Computed values

| formula | space group | case | theory | average DOS within approximately ±0.2 eV of the Fermi level [states/eV per atom] |
|---|---|---|---|---|
| tetragonal AlAuTa₂ | I4/mmm | (100) face, d_slab = 3.9 Å | vdW-DF3-opt1 | 1.064 |